A 2D sheet of boron nitride (P-6m2) (1 layer thick) was studied in HSE06, where its ionization energy equals 6.61 eV.
Within PBE+D3(BJ), a neutral vacancy on the S sublattice (V_S) in Ga4Te3S (P3m1) (pure-element reservoirs, 32-atom supercell) is found to have a defect formation energy of 3.38 eV.